DFT results

- stack of SiO2 on Si(001) (model 2), interface #1: r2SCAN meta-GGA (remark: one small model of the interface; the same calculation in HSE06 missed its lab check) VBO (VBM of Si minus VBM of amorphous SiO<sub>2</sub>) 3.16 eV, conduction band edge offset between Si and amorphous SiO<sub>2</sub> (positive when the Si edge is lower) 2.44 eV
- reaction Ru(C2H5)Cp(CO)2* + O* → Ru(C2H4)Cp(CO)2* + OH* on Ru(10-15) precovered with 5.9 O per nm², periodic surface cell of 1.69 square nanometres: RPBE//rev-vdW-DF2 (remark: the layer rearranges into a higher form than its reference, and a lower one may exist; the search may have missed a lower arrangement of the layer) activation barrier with respect to the separately adsorbed reactants 2.19 eV
- low-quartz SiO<sub>2</sub>(0001), initially bare with surface Si-O-Si linkages, after 7.0 O per square nanometer are each substituted with 2 Cl, in-plane supercell area: 1.44 nm2: r2SCAN+rVV10 (remark: a rebuilt layer, which a real surface needn't reach) mean Bader charge before modification of surface Si bonded to 1 Cl of the added atoms 3.35 e, final-state mean Bader charge of surface silicon bonded to 1 added Cl 3.29 e, initial mean bond distance to back-bonded O neighbours, intact bonds, for surface Si that takes up 1 added Cl 1.615 angstrom, mean Si–O back-bond length after modification, intact back bonds of surface Si bonded to 1 added Cl 1.623 angstrom
- electron-induced dipolar dissociation of gaseous HfI<sub>3</sub> into I⁻ and HfI<sub>2</sub>⁺: ωB97M-V//ωB97X-D3(BJ) (remark: not checked against measurements) thermodynamic threshold energy at 0 K 7.97 eV
- cubic SrTiO<sub>3</sub> (Pm-3m, No. 221), O-site B: r2SCAN with HSE06 band edges + a hydrogenic model with r2SCAN's band mass (remark: the host's gap is unsure) transition level (+4/+3) above E<sub>v</sub> 3.31 eV, transition level (+4/+3) below E<sub>c</sub> 0.02 eV, triple donor level (+3/+2) above E<sub>v</sub> 3.32 eV, triple donor level (+3/+2) below E<sub>c</sub> 0.01 eV, double donor level (+2/+1) above E<sub>v</sub> 3.33 eV, double donor level (+2/+1) below E<sub>c</sub> 0.00 eV
- the reaction NiCp2* → Ni(Cp)* + (Cp)* on Ni/Si-terminated NiSi(111) precovered with 2.6 Si per nm², 1.54 nm² cell: r2SCAN+rVV10//rev-vdW-DF2 (remark: the same calculation in rev-vdW-DF2 missed its lab check on clean surfaces' barriers; the path may rise further; only an estimate, as no saddle converged) forward barrier E<sub>a</sub>,fwd, referenced to the adsorbed reactant 1.38 eV, transition-state energy relative to the gas-phase reactant -0.12 eV
- clean (101) face of TiO<sub>2</sub> in the anatase structure, Cl atom (in Cl2Hf; bonded to Hf) of the adsorbed product of the step HfCl3* → HfCl2* + Cl* (earlier: HfCl4 dissociates at its bond to Cl), adsorbed at a surface density of 0.86 × 10¹⁴ per cm²: HSE06 ΔSCF on r2SCAN+rVV10 geometries (remark: its lab check passed, but had no case like this; the product may have lower forms) Cl 2p3/2 XPS binding energy referred to the vacuum level of the surface before adsorption and calibrated to a single measured peak 203.96 eV
- fully strained (unrelaxed in-plane) epitaxial Nb layer on Os(0001): rev-vdW-DF2 (remark: the same calculation in r2SCAN+rVV10 missed its lab check on wetting; the program warned about an electronic state) mean adatom binding energy in the first ML, gas-phase atom reference (positive = bound) 7.45 eV
- HfZrO4 (Cmmm), P on Zr's site, with the pure elements as reservoirs: rev-vdW-DF2 with HSE06 band edges (remark: not checked against measurements) defect formation enthalpy with the Fermi energy at midgap 6.53 eV, preferred defect charge q with the electron chemical potential at mid-gap 1 e
- the aqueous cleavage of the Zr-O bond of Zr(OH)3-OZr(OH)3 (a cluster model of ZrO2) by two HF, 3 further explicit waters, etchant at 1 mol/L, its parts already together, a path on which the metal first binds the new group: ωB97M-V/SMD//B3LYP-D4 (remark: this method missed its lab check; includes the metal's uptake of water; the metal may hold too few waters; forms with a further bridge, which can be much lower, were left out) reactant complex (RC) electronic energy relative to infinitely separated reactants -159.1 kJ mol⁻¹, electronic energy of the first transition state (Zr–F bond formation with hydrogen transfer) with respect to the isolated reactants -128.1 kJ mol⁻¹, electronic energy of intermediate I1 (bond retained, non-aqua ligand newly attached to the metal) measured from the separated-reactant limit -219.7 kJ mol⁻¹, electronic energy of the second transition state relative to the separated reactants (Zr-F forms and 2 H transfers) -179.3 kJ/mol, electronic energy change from separated reactants to the second intermediate, in which the metal has gained a ligand other than water and the bond is still intact -268.5 kJ mol⁻¹, TS3 electronic energy relative to the sum of the isolated reactant energies (2-fold H transfer) -206.2 kJ mol⁻¹
- gas-phase dissociative ionization e⁻ + ZnH(OMe) → ZnH + OCH3⁺ (rearranged) + 2 e⁻: PBE0-D3(BJ)//ωB97X-D3(BJ) (remark: not checked against measurements) thermodynamic threshold energy at 0 K 10.83 eV
- the gas-phase dissociative electron attachment e⁻ + BH(OMe) → BH + OCH3⁻: B2GP-PLYP-D3(BJ)//ωB97X-D3(BJ) (remark: not checked against measurements) thermodynamic threshold energy at 0 K 3.70 eV